DFT results

Within PBEsol, TaNb7AlGaGe2 (P1) is found to have a density of states N(E) averaged over approximately EF ± 0.4 eV of 0.705 states/eV per atom, an arithmetic mean of the Voigt and Reuss shear moduli of 102.2 GPa, an E_VRH of 259.4 GPa, a highest zone-center phonon frequency of the computed cell of 402.2 1/cm, a ΔH_mix relative to Ta8AlGaGe2 (P422) and Nb8AlGaGe2 (P422) of -0.369 meV atom⁻¹ and a Poisson's ratio (Voigt–Reuss–Hill average) of 0.270. Nb4Mn (I4/m) was studied in MS-PBEl, where its density of states N(E) averaged over approximately EF ± 0.2 eV equals 0.897 states/eV per atom. Rb3WO3F3 (R3) was studied in HISS, where its bulk elastic modulus equals 33 GPa. LiSbAs2 (I-42d) was studied in vdW-DF3-opt1, where its computed band gap equals 0.60 eV.